DFT results

Ga5AlAs6 (space group #156); HSE06@PBE; calculated Eg 1.02 eV